DFT results

Compound, Space group, System, Theory, Remark, Result
tetragonal ZrSiO4, "I4_1/amd, no. 141", "point defect N_O, charge +2, spin 1/2, about C1 symmetry, nucleus: Zr with 8 O at 2.04 to 2.53 Å, 3.43 Å from the atom with the most spin", HSE06, "a lower, rearranged state exists; the isotropic part lacks core polarization", axial ⁹¹Zr hyperfine coupling b (A∥ = a + 2b) -1.13 MHz
second transition state in the aqueous oxidation of the Si-H bond of Si(SiH3)2(OH)-H (a cluster model of silicon) by ClO⁻, -, "3 further explicit waters, etchant at 1 mol/L, multistep oxidation; at this point: H-O forms, Si-H breaks and O-Cl breaks", ωB97M-V/SMD//B3LYP-D4, -, Si-H Wiberg bond order (bond to the leaving group) 0.62; intrinsic atomic orbital charge on the central Si 0.87 e; intrinsic atomic orbital charge on the leaving H -0.15 e
clean InAs(001) beta2(2x4), -, "reaction PH2C(CH3)3(g) → PHC(CH3)3* + H* (dissociative adsorption; PHC(CH3)3 goes to the In atom and H to the As atom) at a threefold atom at the trench's edge and the dimer atom that it bears (bare In and bare As), cell cross-section 2.96 nm² parallel to the surface", HSE06-D3(BJ)//r2SCAN+rVV10, not checked against measurements, adsorption energy before reaction (negative if bound) -1.37 eV; reaction energy (from the separated reactants to the product) -0.91 eV
bare (100) surface of TiN, -, "ordered monolayer of the carboxylic acid C8H8O2 (R-COOH → RCOO* + ½ H2, R = benzyl)", optB88-vdW on rev-vdW-DF2 geometries, this kind of calculation missed its lab check, "packing density with the lowest energy per molecule (out of 3.2, 3.74 and 4.48) 3.20 molecules/nm²"